First-principles data

- Mn6Fe3Co2Ni (space group Cm): HSE06 (remark: doubtful: it includes the strain energy of another functional's geometry) energy of mixing from Mn2FeNi and Mn2FeCo in the Cm structure 0.177 meV/atom